Calculated properties

At the PBE level, NbCrC2(11-20) (P-6m2, #187) (d_slab = 7.3 Å) (remark: doubtful) shows a work function of 3.84 eV.
At the PBEsol level, InCu2ScO4 (C2/m, #12) shows a calculated band gap of 1.23 eV.